DFT results

MoOCl3 on NH-precovered Mo(110) (10.7 NH/nm²), 1.12 nm² cell by rev-vdW-DF2 (remark: the layer rearranges into a higher form than its reference, and a lower one may exist; it may split as it lands) -> shortest adsorbate-surface Mo-Mo bond length 2.59 angstrom, nearest-neighbour Cl_ads–Mo_surf distance 2.60 angstrom, nearest-neighbour O_ads–Mo_surf distance 2.02 angstrom, longest molybdenum-chlorine bond length in the adsorbate 2.58 angstrom, Mo–O bond distance in the adsorbate 2.06 angstrom